Calculated properties

the first transition state in the aqueous cleavage of the Zr-O bond of Zr(OH)3-OZr(OH)3 (a cluster model of ZrO2) by F⁻, 2 further explicit waters, etchant at 1 mol/L, a path on which the metal first binds the new group; at this point: Zr-F forms | ωB97M-V/SMD//B3LYP-D4 | Zr-O WBO (bond to leaving group) 1.02 | IAO charge on the central Zr atom 1.79 e | intrinsic atomic orbital (IAO) charge of the departing oxygen -0.85 e | Wiberg bond index (WBI) for the incipient Zr–F bond 0.05